Relaxed structures from a DFT study of these cases:
- H2 adsorbed on hydroxylated monoclinic ZrO2(-111), with 4.5 bridging OH per nm², carrying the product of O-H* + Mo(NtBu)2(NMe2)2 → O-Mo(NtBu)2(NMe2)* + HNMe2
- the reaction Mo(NtBu)2(NMe2)* + H2 → MoH(NtBu)2* + HNMe2 on hydroxylated monoclinic ZrO2(-111), with 4.5 bridging OH per nm², carrying the product of O-H* + Mo(NtBu)2(NMe2)2 → O-Mo(NtBu)2(NMe2)* + HNMe2
- the reaction Mo(NtBu)2(NMe2)* + H2 → MoH(NtBu)(NHtBu)(NMe2)* on hydroxylated monoclinic ZrO2(-111), with 4.5 bridging OH per nm², carrying the product of O-H* + Mo(NtBu)2(NMe2)2 → O-Mo(NtBu)2(NMe2)* + HNMe2

They can include metastable forms and reference structures, such as a clean host or a free molecule. Learned potentials proposed many of the starting structures, and made any amorphous part.

A slab (C10H35MoN3O78Zr36), relaxed in r2SCAN+rVV10 with the first 45 atoms held:
163
Lattice="11.9703 0 0 -4.9808 11.1149 0 0 0 30" pbc="T T F"
H 0.136 2.003 6.001
H 6.455 5.707 6.001
H 0.808 9.414 6
H 7.439 2.711 6.131
H 1.79 6.416 6.131
H -3.862 10.115 6.135
O -0.314 2.757 6.399
O 6.005 6.461 6.4
O 0.357 10.167 6.4
O 7.946 3.331 6.665
O 2.297 7.037 6.664
O -3.355 10.739 6.665
O 10.665 0.424 7.316
O 5.014 4.129 7.315
O -0.636 7.834 7.316
O 4.149 0.677 7.63
O 8.146 0.699 7.563
Zr 9.684 2.355 7.648
O -1.501 4.382 7.631
O 2.496 4.404 7.561
Zr 4.033 6.059 7.648
O -3.155 8.109 7.562
O 4.819 8.087 7.63
Zr -1.617 9.764 7.648
Zr 3.741 2.632 8.046
Zr -1.91 6.337 8.046
Zr 4.411 10.042 8.046
Zr 6.226 0.108 8.101
Zr 0.575 3.813 8.1
Zr 6.894 7.518 8.101
O 1.751 2.014 8.175
O 8.07 5.719 8.178
O 2.42 9.424 8.178
Zr 0.501 0.4 8.405
Zr 6.821 4.106 8.405
Zr 1.17 7.811 8.405
O 5.89 2.14 8.743
O 0.24 5.845 8.743
O 6.559 9.55 8.743
O -0.659 2.231 9.026
O 5.661 5.936 9.027
O 0.01 9.641 9.027
O 8.57 3.07 9.241
O 2.919 6.775 9.241
O -2.731 10.48 9.241
O 3.809 3.025 9.987
O -1.842 6.753 9.967
O 4.466 10.433 10.008
O 6.693 0.204 10.328
O 1.039 3.898 10.304
O 7.342 7.622 10.311
O 6.554 4.004 10.541
O 0.912 7.726 10.545
O 0.249 0.329 10.551
Zr -0.093 5.736 10.829
Zr 5.565 2.021 10.857
Zr 6.208 9.466 10.877
O 4.235 0.474 10.975
O -1.407 4.158 10.963
O 4.911 7.88 11.011
Zr 6.041 6.034 11.118
Zr -0.284 2.346 11.165
Zr 8.628 3.539 11.241
Zr 0.399 9.753 11.164
Zr 2.967 7.296 11.29
Zr -2.676 10.982 11.269
O 9.754 1.721 11.44
O 4.105 5.439 11.442
O -1.551 9.142 11.449
Zr -2.887 7.585 11.55
Zr 2.786 3.867 11.563
Zr 8.436 0.128 11.651
O 8.109 5.577 11.814
O 1.779 1.9 11.899
O 2.44 9.307 11.899
O 7.306 1.981 12.136
O 1.656 5.681 12.081
O -4 9.428 12.115
O -1.203 6.496 12.394
O 4.532 2.887 12.463
O 5.216 10.291 12.521
O 6.156 6.55 13.138
O 0.433 10.378 13.15
O -0.191 2.919 13.193
O 9.001 3.668 13.364
O 3.386 7.335 13.42
O -2.326 11.111 13.408
O 2.484 3.829 13.696
O -3.204 7.476 13.661
O 8.119 0.062 13.785
O 0.843 7.607 13.801
Zr 7.935 5.47 13.946
Zr 1.547 1.811 14.036
Zr 2.016 9.239 14.116
O 6.557 3.961 14.197
Zr 2.087 5.853 14.227
O 0.264 0.23 14.34
Zr 7.737 2.123 14.322
Zr -1.06 7.012 14.3
Zr -3.501 9.538 14.312
Zr 4.579 3.343 14.397
Zr 5.273 10.733 14.528
Zr 5.136 7.217 14.687
O 9.855 1.607 14.796
Zr -1.337 3.569 14.767
O -1.471 8.937 14.777
Zr -0.599 10.988 14.827
O 5.816 1.618 14.869
O 6.535 8.915 14.862
O 0.25 5.345 14.952
O 4.084 5.377 15.028
O 3.32 1.84 15.134
O -2.272 5.473 15.062
O 3.976 9.063 15.085
O 1.01 10.03 15.647
O 6.879 6.253 15.666
O 0.402 2.654 15.775
O 8.59 3.249 15.988
O 2.275 7.495 16.008
O -2.606 10.568 16.047
H 7.337 6.974 16.11
H 0.913 3.338 16.222
H 1.926 0.212 16.438
H 8.135 4.014 16.356
H 1.432 7.525 16.474
N 4.791 10.569 17.048
H 8.007 0.623 17.076
Mo 3.627 8.818 17.06
H 5.686 4.998 17.211
H 9.494 1.531 17.338
N 4.818 7.56 17.445
H 6.707 9.738 17.352
H 11.589 0.389 17.548
H 0.019 8.713 17.485
C 8.991 0.588 17.555
C 6.09 10.552 17.731
H 4.008 5.004 17.776
H 0.831 11.04 17.901
C 5.042 5.198 18.065
H 7.334 6.711 18.071
N 2.534 9.066 18.397
C 5.2 6.65 18.531
C 0.217 8.418 18.519
H 8.832 0.497 18.638
H 0.515 7.367 18.567
H 5.975 10.438 18.819
H 5.31 4.53 18.888
C 6.663 6.935 18.899
C 0.901 10.787 18.959
H -0.71 8.534 19.085
C 1.309 9.318 19.118
H 6.79 7.978 19.19
H 6.611 0.33 19.434
H -0.071 10.949 19.431
H 3.284 6.659 19.537
H 6.95 6.302 19.741
C 4.328 6.873 19.765
H 4.394 7.903 20.116
H 4.657 6.205 20.564
C 1.518 8.988 20.599
H 1.75 7.932 20.738
H 2.338 9.58 21.008
H 0.61 9.221 21.16

A slab (C10H37MoN3O78Zr36), relaxed in r2SCAN+rVV10 with the first 45 atoms held:
165
Lattice="11.9703 0 0 -4.9808 11.1149 0 0 0 30" pbc="T T F"
H 0.136 2.003 6.001
H 6.455 5.707 6.001
H 0.808 9.414 6
H 7.439 2.711 6.131
H 1.79 6.416 6.131
H -3.862 10.115 6.135
O -0.314 2.757 6.399
O 6.005 6.461 6.4
O 0.357 10.167 6.4
O 7.946 3.331 6.665
O 2.297 7.037 6.664
O -3.355 10.739 6.665
O 10.665 0.424 7.316
O 5.014 4.129 7.315
O -0.636 7.834 7.316
O 4.149 0.677 7.63
O 8.146 0.699 7.563
Zr 9.684 2.355 7.648
O -1.501 4.382 7.631
O 2.496 4.404 7.561
Zr 4.033 6.059 7.648
O -3.155 8.109 7.562
O 4.819 8.087 7.63
Zr -1.617 9.764 7.648
Zr 3.741 2.632 8.046
Zr -1.91 6.337 8.046
Zr 4.411 10.042 8.046
Zr 6.226 0.108 8.101
Zr 0.575 3.813 8.1
Zr 6.894 7.518 8.101
O 1.751 2.014 8.175
O 8.07 5.719 8.178
O 2.42 9.424 8.178
Zr 0.501 0.4 8.405
Zr 6.821 4.106 8.405
Zr 1.17 7.811 8.405
O 5.89 2.14 8.743
O 0.24 5.845 8.743
O 6.559 9.55 8.743
O -0.659 2.231 9.026
O 5.661 5.936 9.027
O 0.01 9.641 9.027
O 8.57 3.07 9.241
O 2.919 6.775 9.241
O -2.731 10.48 9.241
O 3.809 3.025 9.987
O -1.841 6.753 9.967
O 4.466 10.433 10.007
O 6.693 0.204 10.328
O 1.039 3.898 10.304
O 7.342 7.621 10.311
O 6.554 4.004 10.541
O 0.912 7.726 10.545
O 0.249 0.329 10.55
Zr -0.093 5.735 10.829
Zr 5.565 2.021 10.857
Zr 6.208 9.466 10.877
O 4.235 0.474 10.975
O -1.407 4.158 10.963
O 4.911 7.88 11.011
Zr 6.04 6.034 11.118
Zr -0.284 2.346 11.165
Zr 8.627 3.539 11.242
Zr 0.399 9.753 11.165
Zr 2.966 7.296 11.29
Zr -2.676 10.982 11.269
O 9.754 1.721 11.44
O 4.104 5.439 11.441
O -1.551 9.142 11.449
Zr -2.887 7.585 11.549
Zr 2.786 3.867 11.564
Zr 8.436 0.128 11.651
O 8.109 5.577 11.813
O 1.779 1.9 11.899
O 2.439 9.307 11.9
O 7.306 1.982 12.136
O 1.656 5.681 12.082
O -4 9.428 12.113
O -1.203 6.495 12.394
O 4.533 2.888 12.464
O 5.215 10.29 12.519
O 6.155 6.547 13.139
O -0.19 2.921 13.193
O 0.432 10.377 13.151
O 9 3.668 13.365
O 3.387 7.334 13.421
O -2.325 11.11 13.407
O 2.484 3.83 13.696
O -3.203 7.476 13.659
O 8.117 0.062 13.784
O 0.843 7.607 13.799
Zr 7.935 5.47 13.945
Zr 1.546 1.811 14.036
Zr 2.016 9.24 14.119
O 6.558 3.961 14.202
Zr 2.088 5.854 14.227
O 0.262 0.229 14.329
Zr 7.736 2.123 14.322
Zr -1.06 7.012 14.299
Zr -3.501 9.537 14.309
Zr 4.578 3.344 14.399
Zr 5.274 10.734 14.525
Zr 5.136 7.218 14.689
O 9.854 1.607 14.792
Zr -1.336 3.568 14.768
O -1.472 8.936 14.781
Zr -0.602 10.988 14.827
O 5.815 1.618 14.868
O 6.536 8.915 14.86
O 0.248 5.349 14.955
O 4.082 5.379 15.029
O 3.318 1.841 15.135
O -2.272 5.473 15.062
O 3.978 9.065 15.083
O 1.007 10.029 15.649
O 6.884 6.256 15.664
O 0.396 2.64 15.772
O 8.594 3.246 15.99
O 2.27 7.508 16.007
O -2.613 10.571 16.044
H 7.344 6.976 16.109
H 0.911 3.291 16.262
H 1.918 0.214 16.435
H 8.14 4.014 16.357
H 1.423 7.557 16.465
N 4.804 10.566 17.047
H 8.024 0.627 17.08
Mo 3.632 8.819 17.059
H 5.733 5 17.199
H 9.515 1.529 17.339
H 6.716 9.728 17.349
N 4.816 7.55 17.431
H 11.605 0.378 17.548
H 1.148 5.031 17.498
H 0.022 8.698 17.534
C 9.009 0.588 17.556
H 4.051 4.973 17.749
C 6.102 10.543 17.729
H 0.832 11.032 17.897
C 5.078 5.186 18.048
H 1.446 4.65 18.067
H 7.338 6.759 18.077
N 2.55 9.074 18.403
C 5.202 6.64 18.517
H 8.852 0.496 18.64
H 0.549 7.37 18.623
C 0.24 8.418 18.568
H 5.986 10.428 18.817
H 5.353 4.523 18.871
C 6.654 6.954 18.902
C 0.915 10.797 18.958
H -0.678 8.533 19.149
C 1.334 9.333 19.137
H 6.753 7.996 19.209
H 6.625 0.353 19.415
H -0.053 10.96 19.438
H 3.273 6.616 19.5
H 6.95 6.316 19.737
C 4.313 6.84 19.742
H 4.361 7.868 20.104
H 4.639 6.169 20.539
C 1.568 9.03 20.62
H 1.81 7.979 20.774
H 2.39 9.636 21.006
H 0.667 9.266 21.191

A slab (C10H37MoN3O78Zr36), relaxed in r2SCAN+rVV10 with the first 45 atoms held:
165
Lattice="11.9703 0 0 -4.9808 11.1149 0 0 0 30" pbc="T T F"
H 0.136 2.003 6.001
H 6.455 5.707 6.001
H 0.808 9.414 6
H 7.439 2.711 6.131
H 1.79 6.416 6.131
H -3.862 10.115 6.135
O -0.314 2.757 6.399
O 6.005 6.461 6.4
O 0.357 10.167 6.4
O 7.946 3.331 6.665
O 2.297 7.037 6.664
O -3.355 10.739 6.665
O 10.665 0.424 7.316
O 5.014 4.129 7.315
O -0.636 7.834 7.316
O 4.149 0.677 7.63
O 8.146 0.699 7.563
Zr 9.684 2.355 7.648
O -1.501 4.382 7.631
O 2.496 4.404 7.561
Zr 4.033 6.059 7.648
O -3.155 8.109 7.562
O 4.819 8.087 7.63
Zr -1.617 9.764 7.648
Zr 3.741 2.632 8.046
Zr -1.91 6.337 8.046
Zr 4.411 10.042 8.046
Zr 6.226 0.108 8.101
Zr 0.575 3.813 8.1
Zr 6.894 7.518 8.101
O 1.751 2.014 8.175
O 8.07 5.719 8.178
O 2.42 9.424 8.178
Zr 0.501 0.4 8.405
Zr 6.821 4.106 8.405
Zr 1.17 7.811 8.405
O 5.89 2.14 8.743
O 0.24 5.845 8.743
O 6.559 9.55 8.743
O -0.659 2.231 9.026
O 5.661 5.936 9.027
O 0.01 9.641 9.027
O 8.57 3.07 9.241
O 2.919 6.775 9.241
O -2.731 10.48 9.241
O 3.809 3.025 9.987
O -1.842 6.753 9.967
O 4.466 10.433 10.008
O 6.693 0.204 10.328
O 1.039 3.898 10.304
O 7.342 7.621 10.311
O 6.554 4.004 10.541
O 0.912 7.726 10.545
O 0.249 0.329 10.551
Zr -0.093 5.736 10.829
Zr 5.565 2.021 10.857
Zr 6.208 9.466 10.877
O 4.235 0.474 10.975
O -1.407 4.158 10.963
O 4.911 7.88 11.01
Zr 6.041 6.034 11.118
Zr -0.284 2.346 11.165
Zr 8.628 3.539 11.241
Zr 0.399 9.753 11.164
Zr 2.967 7.296 11.29
Zr -2.676 10.982 11.269
O 9.754 1.721 11.44
O 4.105 5.439 11.441
O -1.551 9.142 11.449
Zr -2.887 7.585 11.55
Zr 2.786 3.867 11.563
Zr 8.436 0.128 11.651
O 8.109 5.577 11.815
O 1.779 1.9 11.899
O 2.44 9.307 11.899
O 7.306 1.981 12.136
O 1.656 5.682 12.081
O -4.001 9.428 12.114
O -1.203 6.495 12.394
O 4.532 2.887 12.463
O 5.216 10.291 12.521
O 6.156 6.55 13.139
O 0.433 10.379 13.149
O -0.191 2.919 13.193
O 9.001 3.668 13.365
O 3.387 7.334 13.419
O -2.327 11.111 13.407
O 2.484 3.83 13.697
O -3.204 7.477 13.661
O 8.119 0.062 13.785
O 0.843 7.608 13.798
Zr 7.935 5.47 13.946
Zr 1.546 1.811 14.037
Zr 2.016 9.239 14.116
O 6.558 3.961 14.197
Zr 2.088 5.854 14.227
O 0.262 0.231 14.341
Zr 7.737 2.123 14.322
Zr -1.059 7.012 14.3
Zr -3.501 9.539 14.311
Zr 4.579 3.343 14.397
Zr 5.271 10.733 14.528
Zr 5.136 7.217 14.687
O 9.855 1.607 14.797
Zr -1.337 3.569 14.768
O -1.47 8.938 14.777
Zr -0.599 10.989 14.826
O 5.816 1.619 14.869
O 6.534 8.916 14.86
O 0.25 5.347 14.952
O 4.085 5.376 15.027
O 3.32 1.84 15.133
O -2.271 5.473 15.062
O 3.974 9.061 15.086
O 1.01 10.032 15.646
O 6.88 6.254 15.667
O 0.402 2.655 15.776
O 8.591 3.249 15.989
O 2.275 7.49 16.004
O -2.607 10.568 16.047
H 7.339 6.973 16.114
H 0.912 3.34 16.223
H 1.925 0.211 16.438
H 8.136 4.015 16.357
H 1.433 7.512 16.472
H 8.001 0.622 17.086
Mo 3.623 8.817 17.061
N 4.785 10.568 17.051
H 5.707 5.006 17.21
H 9.488 1.531 17.34
H 6.705 9.742 17.334
N 4.813 7.56 17.448
H 0.014 8.72 17.437
H 11.588 0.393 17.525
C 8.987 0.587 17.56
C 6.092 10.556 17.718
H 4.024 4.993 17.759
H 0.825 11.038 17.905
C 5.053 5.195 18.059
H 7.328 6.744 18.091
N 2.519 9.054 18.392
C 5.192 6.647 18.533
H 0.485 7.356 18.509
C 0.195 8.41 18.47
H 8.833 0.499 18.645
H 5.992 10.446 18.807
H 5.32 4.526 18.881
C 6.647 6.947 18.917
H -0.74 8.524 19.024
C 0.884 10.769 18.96
C 1.282 9.295 19.1
H 6.758 7.987 19.224
H -0.09 10.931 19.427
H 6.596 0.299 19.451
H 3.265 6.628 19.519
H 6.938 6.306 19.752
C 4.305 6.853 19.759
H 4.353 7.882 20.117
H 4.633 6.185 20.558
C 1.465 8.937 20.578
H 1.697 7.88 20.701
H 2.274 9.523 21.016
H 4.71 10.396 21.023
H 0.545 9.156 21.124
H 5.03 10.558 21.673

A slab (C10H35MoN3O78Zr36), relaxed in r2SCAN+rVV10 with the first 45 atoms held:
163
Lattice="11.9703 0 0 -4.9808 11.1149 0 0 0 30" pbc="T T F"
H 0.136 2.003 6.001
H 6.455 5.707 6.001
H 0.808 9.414 6
H 7.439 2.71 6.131
H 1.79 6.416 6.131
H -3.862 10.115 6.135
O -0.314 2.757 6.399
O 6.005 6.461 6.4
O 0.357 10.167 6.4
O 7.946 3.331 6.665
O 2.297 7.037 6.664
O -3.355 10.739 6.665
O 10.665 0.424 7.316
O 5.014 4.129 7.315
O -0.636 7.834 7.316
O 4.15 0.677 7.63
O 8.146 0.699 7.563
Zr 9.684 2.355 7.648
O -1.501 4.382 7.631
O 2.496 4.404 7.561
Zr 4.033 6.059 7.648
O -3.154 8.109 7.562
O 4.819 8.087 7.63
Zr -1.617 9.764 7.648
Zr 3.741 2.632 8.046
Zr -1.91 6.337 8.046
Zr 4.411 10.042 8.046
Zr 6.226 0.108 8.101
Zr 0.575 3.813 8.1
Zr 6.894 7.518 8.101
O 1.75 2.014 8.175
O 8.07 5.719 8.178
O 2.42 9.424 8.178
Zr 0.501 0.4 8.405
Zr 6.821 4.106 8.405
Zr 1.17 7.811 8.405
O 5.89 2.14 8.743
O 0.24 5.845 8.743
O 6.559 9.55 8.743
O -0.659 2.231 9.026
O 5.661 5.936 9.027
O 0.01 9.641 9.027
O 8.57 3.07 9.241
O 2.919 6.775 9.241
O -2.731 10.48 9.24
O 3.809 3.025 9.987
O -1.842 6.753 9.967
O 4.466 10.433 10.007
O 6.693 0.204 10.328
O 1.039 3.897 10.304
O 7.342 7.622 10.311
O 6.554 4.004 10.541
O 0.912 7.726 10.545
O 0.249 0.329 10.55
Zr -0.093 5.735 10.829
Zr 5.565 2.021 10.856
Zr 6.208 9.466 10.877
O 4.235 0.474 10.975
O -1.407 4.158 10.963
O 4.911 7.88 11.011
Zr 6.04 6.034 11.119
Zr -0.284 2.346 11.164
Zr 8.627 3.539 11.242
Zr 0.399 9.753 11.164
Zr 2.966 7.296 11.289
Zr -2.676 10.982 11.269
O 9.754 1.721 11.44
O 4.105 5.439 11.442
O -1.551 9.142 11.449
Zr -2.887 7.585 11.549
Zr 2.786 3.867 11.563
Zr 8.436 0.129 11.651
O 8.109 5.577 11.814
O 1.779 1.9 11.899
O 2.44 9.307 11.899
O 7.306 1.982 12.135
O 1.656 5.682 12.081
O -4.001 9.428 12.114
O -1.203 6.495 12.394
O 4.531 2.886 12.463
O 5.216 10.291 12.52
O 6.156 6.55 13.139
O 0.432 10.379 13.15
O -0.191 2.92 13.193
O 9.001 3.669 13.364
O 3.387 7.335 13.42
O -2.327 11.11 13.407
O 2.484 3.83 13.696
O -3.204 7.476 13.661
O 8.119 0.063 13.785
O 0.843 7.608 13.8
Zr 7.935 5.47 13.946
Zr 1.546 1.811 14.036
Zr 2.016 9.24 14.117
O 6.557 3.961 14.195
Zr 2.089 5.854 14.227
O 0.263 0.231 14.339
Zr 7.736 2.124 14.322
Zr -1.059 7.012 14.3
Zr -3.501 9.538 14.311
Zr 4.579 3.343 14.397
Zr 5.273 10.735 14.527
Zr 5.136 7.218 14.687
O 9.855 1.609 14.796
Zr -1.337 3.569 14.766
O -1.47 8.937 14.777
Zr -0.601 10.988 14.827
O 5.816 1.619 14.87
O 6.535 8.915 14.861
O 0.25 5.347 14.952
O 4.083 5.377 15.028
O 3.319 1.839 15.133
O -2.271 5.473 15.062
O 3.976 9.064 15.084
O 1.009 10.03 15.647
O 6.879 6.251 15.666
O 0.402 2.654 15.775
O 8.587 3.249 15.988
O 2.275 7.497 16.008
O -2.608 10.567 16.047
H 7.339 6.969 16.114
H 0.914 3.337 16.223
H 1.923 0.211 16.437
H 8.13 4.014 16.356
H 1.432 7.526 16.474
N 4.795 10.57 17.047
H 8.014 0.628 17.077
Mo 3.628 8.821 17.059
H 5.678 4.997 17.21
H 9.502 1.532 17.34
H 6.71 9.737 17.347
N 4.818 7.562 17.442
H 0.019 8.704 17.501
H 11.594 0.386 17.551
C 8.998 0.59 17.556
C 6.094 10.55 17.73
H 4 5.008 17.776
H 0.827 11.036 17.888
C 5.035 5.199 18.065
H 7.332 6.702 18.071
N 2.538 9.073 18.397
C 5.197 6.651 18.53
C 0.224 8.418 18.536
H 8.838 0.497 18.639
H 0.53 7.369 18.59
H 5.979 10.431 18.817
H 5.301 4.531 18.888
C 6.661 6.931 18.897
C 0.9 10.795 18.949
H -0.699 8.533 19.107
C 1.315 9.329 19.121
H 6.792 7.975 19.186
H 6.607 0.346 19.416
H -0.072 10.956 19.42
H 3.281 6.67 19.536
H 6.945 6.3 19.741
C 4.327 6.877 19.763
H 4.398 7.907 20.116
H 4.651 6.207 20.562
C 1.533 9.016 20.605
H 1.77 7.962 20.754
H 2.354 9.615 21.003
H 0.628 9.251 21.168

A slab (C10H37MoN3O78Zr36), relaxed in r2SCAN+rVV10 with the first 45 atoms held:
165
Lattice="11.9703 0 0 -4.9808 11.1149 0 0 0 30" pbc="T T F"
H 0.136 2.003 6.001
H 6.455 5.707 6.001
H 0.808 9.414 6
H 7.439 2.711 6.131
H 1.79 6.416 6.131
H -3.862 10.115 6.135
O -0.314 2.757 6.399
O 6.005 6.461 6.4
O 0.357 10.167 6.4
O 7.946 3.331 6.665
O 2.297 7.037 6.664
O -3.355 10.739 6.665
O 10.665 0.424 7.316
O 5.014 4.129 7.315
O -0.636 7.834 7.316
O 4.149 0.677 7.63
O 8.146 0.699 7.563
Zr 9.684 2.355 7.648
O -1.501 4.382 7.631
O 2.496 4.404 7.561
Zr 4.033 6.059 7.648
O -3.155 8.109 7.562
O 4.819 8.087 7.63
Zr -1.617 9.764 7.648
Zr 3.741 2.632 8.046
Zr -1.91 6.337 8.046
Zr 4.411 10.042 8.046
Zr 6.226 0.108 8.101
Zr 0.575 3.813 8.1
Zr 6.894 7.518 8.101
O 1.751 2.014 8.175
O 8.07 5.719 8.178
O 2.42 9.424 8.178
Zr 0.501 0.4 8.405
Zr 6.821 4.106 8.405
Zr 1.17 7.811 8.405
O 5.89 2.14 8.743
O 0.24 5.845 8.743
O 6.559 9.55 8.743
O -0.659 2.231 9.026
O 5.661 5.936 9.027
O 0.01 9.641 9.027
O 8.57 3.07 9.241
O 2.919 6.775 9.241
O -2.731 10.48 9.241
O 3.809 3.025 9.987
O -1.842 6.753 9.967
O 4.466 10.433 10.007
O 6.693 0.204 10.328
O 1.039 3.898 10.304
O 7.342 7.621 10.311
O 6.554 4.004 10.541
O 0.912 7.726 10.545
O 0.249 0.329 10.551
Zr -0.093 5.736 10.829
Zr 5.565 2.021 10.857
Zr 6.208 9.466 10.877
O 4.235 0.474 10.975
O -1.407 4.158 10.963
O 4.911 7.88 11.01
Zr 6.041 6.034 11.118
Zr -0.284 2.346 11.165
Zr 8.628 3.539 11.242
Zr 0.399 9.753 11.164
Zr 2.967 7.296 11.29
Zr -2.676 10.982 11.269
O 9.754 1.721 11.44
O 4.105 5.439 11.442
O -1.551 9.142 11.449
Zr -2.887 7.585 11.55
Zr 2.786 3.867 11.563
Zr 8.436 0.128 11.651
O 8.109 5.577 11.815
O 1.779 1.9 11.899
O 2.44 9.307 11.899
O 7.306 1.981 12.136
O 1.656 5.682 12.081
O -4.001 9.428 12.114
O -1.203 6.495 12.394
O 4.532 2.887 12.463
O 5.216 10.291 12.521
O 6.155 6.55 13.139
O 0.433 10.379 13.149
O -0.191 2.919 13.193
O 9.001 3.668 13.365
O 3.387 7.334 13.419
O -2.327 11.111 13.407
O 2.484 3.83 13.697
O -3.204 7.477 13.661
O 8.119 0.062 13.785
O 0.843 7.608 13.799
Zr 7.935 5.47 13.946
Zr 1.546 1.811 14.036
Zr 2.016 9.239 14.116
O 6.558 3.961 14.197
Zr 2.088 5.854 14.227
O 0.262 0.231 14.34
Zr 7.737 2.123 14.322
Zr -1.06 7.012 14.3
Zr -3.501 9.539 14.311
Zr 4.579 3.343 14.397
Zr 5.271 10.733 14.528
Zr 5.136 7.217 14.687
O 9.855 1.607 14.797
Zr -1.337 3.569 14.768
O -1.47 8.937 14.777
Zr -0.599 10.989 14.826
O 5.816 1.618 14.869
O 6.534 8.916 14.86
O 0.25 5.347 14.952
O 4.085 5.376 15.027
O 3.32 1.84 15.133
O -2.272 5.473 15.062
O 3.974 9.061 15.086
O 1.01 10.032 15.646
O 6.88 6.254 15.667
O 0.402 2.654 15.776
O 8.591 3.249 15.989
O 2.275 7.491 16.005
O -2.607 10.568 16.047
H 7.339 6.972 16.114
H 0.912 3.339 16.223
H 1.925 0.211 16.438
H 8.136 4.014 16.357
H 1.433 7.514 16.473
N 4.787 10.568 17.05
H 8.003 0.622 17.086
Mo 3.624 8.818 17.062
H 5.706 5.005 17.209
H 9.491 1.531 17.338
H 6.707 9.742 17.334
N 4.813 7.559 17.447
H 0.015 8.72 17.445
H 11.59 0.393 17.525
C 8.99 0.588 17.559
C 6.094 10.556 17.717
H 4.023 4.993 17.758
H 0.827 11.04 17.905
C 5.052 5.195 18.059
H 7.328 6.741 18.092
N 2.522 9.057 18.394
C 5.191 6.646 18.533
H 0.489 7.36 18.52
C 0.198 8.414 18.479
H 8.836 0.499 18.644
H 5.993 10.446 18.806
H 5.318 4.525 18.88
C 6.646 6.945 18.917
H -0.735 8.529 19.034
C 0.888 10.774 18.96
C 1.287 9.3 19.103
H 6.758 7.986 19.224
H 6.6 0.305 19.449
H -0.085 10.936 19.428
H 3.264 6.628 19.518
H 6.936 6.304 19.753
C 4.304 6.852 19.758
H 4.353 7.881 20.116
H 4.631 6.184 20.557
C 1.473 8.947 20.582
H 1.706 7.89 20.708
H 2.283 9.534 21.016
H 4.731 10.396 21.036
H 0.555 9.168 21.13
H 5.045 10.551 21.691
